First-principles data

At the ωB97X-D3(BJ) level, gaseous SbH2Br⁺ (doublet, rearranged, cation of: bromodihydridoantimony) shows a highest Hirshfeld spin population on one H atom of 0.02 and a Hirshfeld spin population on the Br atom of 0.05.
According to ωB97X-D3(BJ), gaseous GeH3F⁺ (doublet, rearranged, cation of: fluorogermane) has a highest Hirshfeld spin population on one H atom of 0.10 and a Hirshfeld spin population on the F atom of 0.03.
At the ωB97X-D3(BJ) level, gaseous SnH3Cl⁺ (doublet, cation of: chlorotrihydridotin) shows a highest Hirshfeld spin population on one H atom of 0.28 and a Hirshfeld spin population on the Cl atom of 0.51.
At the ωB97X-D3(BJ) level, gaseous AlH2Cl⁺ (doublet, cation of: chlorodihydridoaluminium) shows a highest Hirshfeld spin population on one H atom of 0.69 and a Hirshfeld spin population on the Cl atom of 0.09.